Simulation summary

Compound & Space group & Method & Density ρ [g/cm³] & Formation energy ΔE$_{cp}$ relative to the most competing phases [meV atom⁻¹] & Cohesive energy [eV/atom] & Electronic density of states at the Fermi level N(E$_F$) [per eV per atom] \\
\hline
Pd5In2Al & Pbam & DFT-r2SCAN & 10.28 & 4 & 4.28 & 0.35 \\